NbTi₃ (space group Imm2, orthorhombic), biaxially strained by -1% in the (100) plane by DFT (PBE) => longest distance from Ti to its first shell of neighbours 3.018 Å, strain normal to the (100) plane 0.705 %
NiAgCo₆ (space group P6̄m2, hexagonal) by MACE-MPA-0 (machine-learned potential) => formation energy 0.21 eV per atom
GaAlP2 (space group P3m1), -1.5% uniaxial strain along [11-20] by MS2 => electron effective mass 0.38 electron masses
In₆Se₅S, ultrathin sheet, ε_biax = +1.2% in plane by DFT (PBEsol) => ionization energy 6.01 eV
MnFe2Co2 (space group Fmmm), +1.5% biaxial strain in the (001) plane by MEAM (force field) (remark: doubtful: it relaxed to a cell whose proportions differ from the given one's by over 8%) => volume 11.7 Å³ per atom
TiZrBa₂O₆ (space group Fm3̄m, cubic), under 10 GPa by HSE06 hybrid DFT => theoretical smallest direct gap 3.979 eV
InGa3Te2Se2 (space group P3m1), -1.5% biaxial strain in the (0001) plane by PBE+D3(BJ) => volume 27.6 Å³ per atom
PtCrTe₄ (space group P2/m, monoclinic), under 8 GPa by DFT-LDA => density of states within about 0.2 eV of the Fermi level 0.375 states/eV per atom, spin polarisation near the Fermi level 14.95 %, largest spin moment on one atom 2.589 μB
SbAsF6 (space group Pm), +1.8% shear strain between [100] and [010] by PBE+D3(BJ) => hole mass (harmonic mean over directions) 2.125 m_e, energy relative to the unstrained cell -0.100 meV/atom, shear stress 0.148 GPa
NiIrSr₂O₆ (space group I4/m, tetragonal), under 16 GPa by DFT (PBE) (remark: doubtful) => volume 11.3 Å³ per atom
α-WO₃ (space group P4/ncc, tetragonal) by r2SCAN meta-GGA (remark: doubtful) => mean distance to the nearest neighbour 1.817 Å, shortest distance from W to another atom 1.739 Å
Fe2Co (space group Fmmm), +0.75% biaxial strain in the (010) plane by DFT (PBEsol) => longest distance from Co to its first shell of neighbours 2.431 Å, strain normal to the (010) plane -0.562 %
SnZrS₃Te (space group P3m1, trigonal) by PBE+D3(BJ) => lattice constant a 3.719 Å, lattice constant c 24.14 Å, density 4.980 g/cm³, mean distance to the nearest neighbour 2.634 Å, shortest distance from Te to its first shell of neighbours 2.911 Å, longest distance from Te to its first shell of neighbours 2.921 Å
GaBAs₂ (space group R3m, rhombohedral), biaxially strained by +2% in the (101̄0) plane by PBE+D3 => energy relative to the unstrained cell 9.102 meV/atom, mean in-plane stress, positive in tension 3.808 GPa
PdTiSi₂ (space group Pmn2₁, orthorhombic), biaxially strained by -4.5% in the (001) plane by DFT (PBE) => longest distance from Ti to its first shell of neighbours 3.404 Å, strain normal to the (001) plane 4.986 %
GaN, ultrathin sheet by rSCAN => ionization energy 5.63 eV